Computed values

DFT-HSE06 gives diffusion of interstitial bromine in orthorhombic YF3 (charge state -1) a migration energy barrier Em parallel to the (1 0 0) plane of 1.05 eV. DFT-r2SCAN gives the (100) surface plane of TaNb2Mo3 intermetallic [No. 123] (terminated by a half-occupied layer of Mo over TaNb2) a half the trace of the surface stress tensor (tensile positive) of 1.6 N/m.